Computed values

1. BiAuSr (space group #186): r²SCAN calculated bandgap 0.0 eV
2. HgCdC2N4 (space group #164), (3,3) superlattice: HSE06 calculated bandgap 2.1 eV
3. InBiP2 (space group #160): HSE06 calculated bandgap 0.0 eV
4. Co2Ag (space group I4/mmm): WC calculated bandgap 0.0 eV
5. VHfS4 (space group #164): PBEsol calculated bandgap 0.0 eV
6. Y2CS (space group R3m): GW (G₀W₀@PBE) calculated bandgap 0.7 eV
7. Ru2P2SeS (space group #7), (2,2) superlattice: HSEsol calculated bandgap 1.1 eV
8. In4SeS (space group #160), (1,1) superlattice: HSE06 calculated bandgap 0.0 eV
9. CaCoAuGe2 (space group I-4m2): HSE06 calculated bandgap 0.0 eV
10. ZnHg5Se2Te4 (space group #156): HSE06 calculated bandgap 0.0 eV
11. InAuHf (space group #216): HSE06 calculated bandgap 0.6 eV
12. NbTaK2O6 (space group #160), (1,1) superlattice: PBEsol (remark: doubtful: two programs disagree under PBEsol) calculated bandgap 2.0 eV [measured: KTa0.5Nb0.5O3 (alloy): band gap 3.6 eV]
13. Sn2Fe2NbTaLi2 (space group #31), (2,2) superlattice: mBJ calculated bandgap 0.8 eV
14. BiLuO4 (space group #15): HSE06 (remark: doubtful: the cell may not be fully relaxed) calculated bandgap 2.3 eV
15. TaNb2In (space group P2/c), 2 + 2 superlattice: r²SCAN calculated bandgap 0.0 eV
16. Nb2KRbO6 (space group #38), (1,1) superlattice: M08-HX calculated bandgap 6.9 eV
17. PbFCl-type bismuth(III) oxybromide: HSEsol calculated bandgap 3.0 eV [measured: band gap 2.7 eV (matlockite, approximate value)]
18. hexagonal lanthanum sesquioxide (space group #164): r²SCAN calculated bandgap 4.2 eV [measured: band gap 5.5 eV]
19. V4Mo (space group #87): PBEsol calculated bandgap 0.0 eV
20. delafossite copper aluminum dioxide (space group #166): PBEsol+DMFT calculated bandgap 4.0 eV
21. Cu2MoTaTi2 (space group #99), (1,1) superlattice: rev-vdW-DF2 calculated bandgap 0.0 eV
22. Mn2WCrO8 (space group #38), (1,1) superlattice: HSE06 calculated bandgap 1.5 eV
23. Cu2LaLiP2 (space group #164): r²SCAN calculated bandgap 0.0 eV
24. Sc3AsS2 (space group #71): BEEF-vdW calculated bandgap 0.0 eV